{"compound": "β-Si3N4", "space_group": "P63/m", "system": "Mg on Si's site, charge -2, no free-carrier scattering, 1e20 defects/cm³, averaged over directions", "method": "r2SCAN + T-matrix and Boltzmann transport", "remark": "this method missed its lab check on dopants that give free carriers; the defect's scattering is probably a little low; this method makes the pure crystal's conductivity far too high", "additional thermal resistivity at 300 K [m K/kW]": 4.4}